DFT results

BO(a) → B(a) + O(a) dissociation step on the Mo(111) facet
functional: rev-vdW-DF2
remark: this method missed its lab check
transition-state energy relative to the adsorbed reactant: 0.88 eV

dissociation of adsorbed HCN into adsorbed CN and H on Ru(0001)
functional: r2SCAN+rVV10//rev-vdW-DF2
remark: the same calculation in rev-vdW-DF2 missed its lab check
transition-state energy relative to the adsorbed reactant: 0.71 eV
TS energy vs. gas-phase reactant: -1.60 eV